[r²SCAN] Ta3Nb4 (space group I4/mmm, no. 139), +1.5% equibiaxial strain in (110): lattice parameter a = 3.297 angstrom, c-axis lattice parameter = 23.44 angstrom, density ρ = 11.93 g/cc, avg. NN distance rNN = 2.833 angstrom, shortest Nb nearest-neighbour distance = 2.826 angstrom, longest Nb–X distance (X = first-shell neighbor) = 2.909 angstrom
[r²SCAN] Pb2GeSe2Te (space group P3m1, no. 156), lattice fixed to that of Pb2SnSe2Te: lowest optical phonon frequency at Γ (imaginary shown as negative) = 24.80 cm-1
[AM05] LiRbNa2S2 (space group P4mm, no. 99): orientationally averaged effective hole mass (harmonic average) = 0.924 m_0
[r²SCAN] Cs2La2ZnCdS6 (space group Amm2, no. 38) (remark: without LO-TO splitting): highest phonon wavenumber at q = 0 (without LO–TO splitting) = 309 cm-1
[rVV10] Zr2Ti2Se3S5 (space group Cm): Hill-averaged shear modulus GH = 22.90 GPa, E_Hill = 56.84 GPa, Hill-averaged Poisson ratio = 0.241
[PBEsol] In2Ga5AlAs8 (space group P3m1, no. 156) (remark: without LO-TO splitting): highest phonon wavenumber at q = 0 (without LO–TO splitting) = 361 cm-1
[r²SCAN] Rb2AgAuTe2 (space group P-6m2, no. 187): enthalpy of formation = -0.77 eV/atom
[r²SCAN] Ba3MoS6 (space group C2/m, no. 12): volume per atom = 28.3 Å^3/atom
[HSE06] Cd3Cu (space group Pmm2, no. 25): computed band gap = 0.00 eV
[LDA] NbZrAg (space group I4mm): D(E) averaged from about 0.2 eV below to about 0.2 eV above EF = 0.850 states/eV per atom, average electron speed at the Fermi level = 3.701 10⁵ m/s
[LDA] TmBi2O4Br (space group P4/mmm, no. 123), +1.5% equibiaxial strain in (001): D(E) averaged from about 0.2 eV below to about 0.2 eV above EF = 0.927 states/eV per atom, DOS spin polarization near EF = -100 %, largest on-site spin moment = 1.809 Bohr magnetons
[PBEsol] Ti3TaIn2C2 (space group P3m1, no. 156): electron-phonon resistivity at 300 K = 23.4 uOhm cm
[M06-SX] Al2O3 (space group R3m, no. 160), +2.4% equibiaxial strain in (10-10), other strain components zero: computed band gap = 6.19 eV; vs observed: unstrained Al2O3 (α, corundum, R-3c): band gap 8.75 eV
[vdW-DF2] NbWAl (space group Cmcm, no. 63): D(E) averaged from about 0.2 eV below to about 0.2 eV above EF = 0.435 states/eV per atom
[PBEsol] Sn3PbS8 (space group R-3, no. 148): Hill-averaged shear modulus GH = 5.00 GPa, E_Hill = 14.45 GPa, frequency of the highest optical mode at Γ in the computed cell = 460.6 cm-1, Hill-averaged Poisson ratio = 0.445, aggregate compressional wave velocity VP = 3.371 km/s, speed of sound (shear waves, polycrystal) = 1.064 km/s
[HSE06] Ti2Pd2Ni2InAl (space group P-4m2, no. 115), lattice fixed to that of Ti2Pd2Au2InAl: D(E) averaged from about 0.2 eV below to about 0.2 eV above EF = 0.579 states/eV per atom